Task: estimate the r²SCAN result for ordered Hf0.5Ti0.5Fe (space group Fm-3m).
Answer: Hf 5d orbital occupancy per atom 3.2, occupied Hf 5d band center relative to the Fermi level -2.84 eV, Ti 3d orbital occupancy per atom 2.8, occupied Ti 3d band center relative to the Fermi level -2.43 eV, Fe 3d orbital occupancy per atom 7.0 and occupied Fe 3d band center relative to the Fermi level -2.05 eV

Task: estimate the r²SCAN result for Rb3LaTe2O9 (space group P63/mmc).
Answer: Rb 4p orbital occupancy per atom 6.0, DOS-weighted average of E − E_VBM over occupied Rb 4p states -8.81 eV, La 5d orbital occupancy per atom 1.2, DOS-weighted average of E − E_VBM over occupied La 5d states -2.82 eV, La 4f orbital occupancy per atom 0.2 and DOS-weighted average of E − E_VBM over occupied La 4f states -1.79 eV

Task: estimate the r2SCAN+rVV10 result for BaPtS2 (space group Cmcm).
Answer: Ba 5p orbital occupancy per atom 6.0, DOS-weighted average of E − E_VBM over occupied Ba 5p states -13.53 eV, Pt 5d orbital occupancy per atom 8.7, DOS-weighted average of E − E_VBM over occupied Pt 5d states -3.49 eV, S 3p orbital occupancy per atom 4.9 and DOS-weighted average of E − E_VBM over occupied S 3p states -3.85 eV

Q: What does r²SCAN give for Fe3GaB (space group C2/m)?
A: The Fe 3d orbital occupancy per atom is 6.7, the occupied Fe 3d band center relative to the Fermi level is -2.93 eV, the Ga 4s orbital occupancy per atom is 1.2, the occupied Ga 4s band center relative to the Fermi level is -7.13 eV, the Ga 4p orbital occupancy per atom is 2.5 and the occupied Ga 4p band center relative to the Fermi level is -4.13 eV.

Task: estimate the r²SCAN result for CaAgP (space group P-62m).
Answer: Ag 4d orbital occupancy per atom 9.9, occupied Ag 4d band center relative to the Fermi level -5.33 eV, P 3p orbital occupancy per atom 4.7 and occupied P 3p band center relative to the Fermi level -3.03 eV

Task: estimate the r²SCAN result for La2FePt3Si4 (space group P-4m2).
Answer: La 5d orbital occupancy per atom 2.3, occupied La 5d band center relative to the Fermi level -2.94 eV, La 4f orbital occupancy per atom 0.2, occupied La 4f band center relative to the Fermi level -2.11 eV, Fe 3d orbital occupancy per atom 6.7 and occupied Fe 3d band center relative to the Fermi level -2.52 eV

Q: What does r2SCAN+U give for TlYCu2F8 (space group I422)?
A: The Tl 6s orbital occupancy per atom is 1.9, the DOS-weighted average of E − E_VBM over occupied Tl 6s states is -1.42 eV, the Tl 6p orbital occupancy per atom is 0.4, the DOS-weighted average of E − E_VBM over occupied Tl 6p states is -3.52 eV, the Y 4d orbital occupancy per atom is 0.9 and the DOS-weighted average of E − E_VBM over occupied Y 4d states is -4.11 eV.

Q: What does r²SCAN give for KAc2NbO6 (space group C2/m)?
A: The Nb 4d orbital occupancy per atom is 2.6, the DOS-weighted average of E − E_VBM over occupied Nb 4d states is -3.15 eV, the O 2p orbital occupancy per atom is 4.8 and the DOS-weighted average of E − E_VBM over occupied O 2p states is -1.64 eV.

Q: What does r²SCAN give for CsRu2O8 (space group R-3m)?
A: The Cs 5p orbital occupancy per atom is 6.0, the occupied Cs 5p band center relative to the Fermi level is -7.52 eV, the Ru 4d orbital occupancy per atom is 5.1, the occupied Ru 4d band center relative to the Fermi level is -7.34 eV, the O 2p orbital occupancy per atom is 4.6 and the occupied O 2p band center relative to the Fermi level is -4.40 eV.

Task: estimate the r2SCAN+rVV10 result for C2H5K2NO5S2 (space group P21/c).
Answer: N 2p orbital occupancy per atom 3.8, DOS-weighted average of E − E_VBM over occupied N 2p states -8.00 eV, H 1s orbital occupancy per atom 0.5, DOS-weighted average of E − E_VBM over occupied H 1s states -6.84 eV, S 3p orbital occupancy per atom 3.0 and DOS-weighted average of E − E_VBM over occupied S 3p states -2.06 eV

Q: What does r²SCAN give for NbZnGaAl (space group I-4m2)?
A: The Nb 4d orbital occupancy per atom is 4.7, the occupied Nb 4d band center relative to the Fermi level is -1.93 eV, the Zn 3d orbital occupancy per atom is 9.9, the occupied Zn 3d band center relative to the Fermi level is -7.20 eV, the Ga 4s orbital occupancy per atom is 1.1 and the occupied Ga 4s band center relative to the Fermi level is -6.39 eV.

Q: What does r²SCAN give for YScCu4 (space group Immm)?
A: The Y 4d orbital occupancy per atom is 2.3, the occupied Y 4d band center relative to the Fermi level is -2.47 eV, the Sc 3d orbital occupancy per atom is 1.8, the occupied Sc 3d band center relative to the Fermi level is -2.01 eV, the Cu 3d orbital occupancy per atom is 9.7 and the occupied Cu 3d band center relative to the Fermi level is -3.26 eV.